- wurtzite gallium nitride in P63mc, hexagonal, Mn_Ga-N_i, charge 0, spin 5/2, about C1 symmetry, nucleus: Ga with 4 N at 1.91 to 1.98 Å, 3.36 Å from the atom with the most spin: DD-PBE0 on HSE06 geometries (remark: a state with opposed spins is lower; not HSE06's ground state) quadrupole coupling eQVzz/h of ⁶⁹Ga 39.8 MHz, net spin on the atom (in its Voronoi cell) 0.033 electrons
- beta-Ga2O3 in C2/m, Be on Ga's site, charge 0, spin 1/2, on the Ga site with 4 O at a mean 1.84 Å, about Cs symmetry, nucleus: Ga with 4 O at 1.83 to 1.87 Å, 3.36 Å from the atom with the most spin, mean of 2 alike: r2SCAN on HSE06 geometries quadrupole coupling eQVzz/h of ⁶⁹Ga 21.5 MHz, net spin on the atom (in its Voronoi cell) 0.000 electrons